DFT results

crystal  case  method  remark  result
gaseous SiMe2Et  name: ethyldimethylsilicon  ωB97M-V//ωB97X-D3(BJ)  not checked against measurements  vertical ionization energy 7.03 eV; AIE 5.97 eV; vertical electron affinity 0.36 eV; anion VDE 1.48 eV
gaseous AlCpCl  name: chloro(cyclopentadienyl)aluminium  CCSD(T)//ωB97X-D3(BJ)  not checked against measurements  vertical ionization energy 7.09 eV; AIE 5.88 eV; vertical electron affinity 0.94 eV; EA_ad (rearranged anion structure) 1.87 eV; anion vertical detachment energy (after anion rearrangement) 3.04 eV
gaseous WH6  name: tungsten hexahydride  r2SCAN-D4//ωB97X-D3(BJ)  not checked against measurements  vertical ionization energy 10.72 eV; adiabatic ionisation energy to the rearranged cation 8.70 eV; vertical electron affinity 0.94 eV; adiabatic electron affinity (EA_a) 1.40 eV; anion VDE 2.56 eV
gaseous SiMe(OEt)2  name: diethoxo(methyl)silicon  CCSD(T)//ωB97X-D3(BJ)  not checked against measurements  vertical ionization energy 7.25 eV; AIE 5.75 eV; vertical electron affinity 0.49 eV; adiabatic electron affinity (EA_a) 1.21 eV; anion VDE 1.98 eV
gaseous Ru(allyl)(CO)2  name: (allyl)dicarbonylruthenium  r2SCAN-D4//ωB97X-D3(BJ)  not checked against measurements  vertical ionization energy 8.56 eV; AIE 7.33 eV; vertical electron affinity 1.58 eV; adiabatic electron affinity (EA_a) 1.82 eV; anion VDE 1.92 eV
gaseous In(CF3)3  name: tris(trifluoromethyl)indium  PBE0-D3(BJ)//ωB97X-D3(BJ)  not checked against measurements  vertical ionization energy 10.81 eV; AIE 9.45 eV; vertical electron affinity 1.42 eV; adiabatic electron affinity (EA_a) 2.34 eV; anion VDE 3.40 eV
gaseous HfF4(OMe2)  name: (dimethyl ether)tetrafluorohafnium  B2GP-PLYP-D3(BJ)//ωB97X-D3(BJ)  not checked against measurements  vertical ionization energy 11.88 eV; ionization energy (adiabatic, cation in loosely held pieces) 10.53 eV
gaseous WO2(OMe)2  name: dimethoxodioxotungsten  B2GP-PLYP-D3(BJ)//ωB97X-D3(BJ)  not checked against measurements; spin-contaminated  vertical ionization energy 10.95 eV
gaseous GeMe3  name: trimethylgermanium  CCSD(T)//ωB97X-D3(BJ)  not checked against measurements  vertical ionization energy 7.32 eV; AIE 6.33 eV; vertical electron affinity 0.58 eV; adiabatic electron affinity (EA_a) 1.26 eV; anion VDE 1.79 eV
gaseous Ni(acac)2  name: bis(acetylacetonato)nickel  ωB97M-V//ωB97X-D3(BJ)  not checked against measurements; far from the other functionals; a ground state's spin is unsure; spin-contaminated  vertical ionization energy 8.03 eV
gaseous C3F6  name: hexafluoropropene  B2GP-PLYP-D3(BJ)//ωB97X-D3(BJ)  -  vertical ionization energy 11.03 eV; AIE 10.41 eV; adiabatic electron affinity (EA_a) 0.28 eV
gaseous Ca(OH)  name: hydroxocalcium  ωB97M-V//ωB97X-D3(BJ)  not checked against measurements  vertical ionization energy 5.42 eV; AIE 5.37 eV; vertical electron affinity 0.77 eV; adiabatic electron affinity (EA_a) 0.82 eV; anion VDE 0.82 eV
gaseous InMe2(SMe)  name: (methanethiolato)dimethylindium  CCSD(T)//ωB97X-D3(BJ)  not checked against measurements  vertical ionization energy 8.62 eV; AIE 8.10 eV; adiabatic electron affinity (EA_a) 0.59 eV; anion VDE 1.40 eV
gaseous Si(OH)4  name: tetrahydroxysilane  B2GP-PLYP-D3(BJ)//ωB97X-D3(BJ)  not checked against measurements  vertical ionization energy 11.80 eV; AIE 11.01 eV
gaseous TiHF  name: fluorohydridotitanium  B2GP-PLYP-D3(BJ)//ωB97X-D3(BJ)  not checked against measurements  vertical ionization energy 7.88 eV; AIE 7.65 eV; vertical electron affinity 0.52 eV
gaseous BMe(NMe2)2  name: bis(dimethylamino)(methyl)borane  ωB97M-V//ωB97X-D3(BJ)  -  vertical ionization energy 7.72 eV
gaseous SnH2(py)  name: dihydrido(pyridine)tin  r2SCAN-D4//ωB97X-D3(BJ)  not checked against measurements  vertical ionization energy 7.27 eV; AIE 6.75 eV; vertical electron affinity 0.36 eV; adiabatic electron affinity (EA_a) 0.75 eV; anion VDE 0.95 eV
gaseous YCl3(NCMe)  name: (acetonitrile)trichloroyttrium  PBE0-D3(BJ)//ωB97X-D3(BJ)  not checked against measurements  vertical ionization energy 10.02 eV; AIE 9.40 eV; vertical electron affinity 0.39 eV; adiabatic electron affinity (EA_a) 1.43 eV; anion VDE 2.97 eV
gaseous InCl2(NEtMe)  name: dichloro(ethylmethylamido)indium  B2GP-PLYP-D3(BJ)//ωB97X-D3(BJ)  not checked against measurements  vertical ionization energy 8.50 eV; vertical electron affinity 0.37 eV; adiabatic electron affinity (EA_a) 1.76 eV; anion VDE 2.58 eV
gaseous TaCl4(OMe)  name: tetrachloro(methoxo)tantalum  ωB97M-V//ωB97X-D3(BJ)  not checked against measurements  vertical ionization energy 10.81 eV; AIE 9.79 eV; vertical electron affinity 1.43 eV; adiabatic electron affinity (EA_a) 2.27 eV; anion VDE 2.58 eV
gaseous GaMe2(NHMe)  name: dimethyl(methylamido)gallium  ωB97M-V//ωB97X-D3(BJ)  -  vertical ionization energy 8.44 eV
gaseous tmeda  name: tetramethylethylenediamine  ωB97M-V//ωB97X-D3(BJ)  -  vertical ionization energy 8.14 eV; AIE 7.19 eV
gaseous HfOI2  name: diiodooxohafnium  r2SCAN-D4//ωB97X-D3(BJ)  not checked against measurements  vertical ionization energy 9.40 eV; AIE 9.21 eV; adiabatic electron affinity (EA_a) 2.39 eV
gaseous WO2(OH)  name: hydroxodioxotungsten  CCSD(T)//ωB97X-D3(BJ)  not checked against measurements  vertical ionization energy 9.60 eV; AIE 9.06 eV; vertical electron affinity 1.98 eV; adiabatic electron affinity (EA_a) 2.22 eV; anion VDE 2.30 eV